| Crystal | Symmetry | Case | Theory | Remark | Result |
|---|---|---|---|---|---|
| Ga2O3 (amorphous) | - | Ga atom (bonded to 4 O at 1.83 to 1.91 Å) (the higher in coupling of 2 such), pristine, quenched model 5 | r²SCAN with semicore states | such values missed their lab check; a learned potential made the glass | ⁷¹Ga QCC (C_Q) 17.1 MHz |
| rutile germanium dioxide | P42/mnm | Cu in an interstitial position | HSE | a lower state may be missing; this method missed its lab check | highest stable charge state 2 e; minimum stable charge state 0.00 e |